Q³ α-cristobalite SiO₂(101) surface (4.9 SiOH nm⁻²), band of the C-C stretch of CH bonded to two C and Hf (the lower in wavenumber of 2 such; one mode per cell) at the reacting site after the step O-H* + Hf(MeCp)2Me(OMe) → O-Hf(MeCp)Me(OMe)* + MeCpH, 1.6 nm² cell
functional: PBEsol
remark: the product may have lower forms
avg. bond length (stretching bonds): 1.421 Å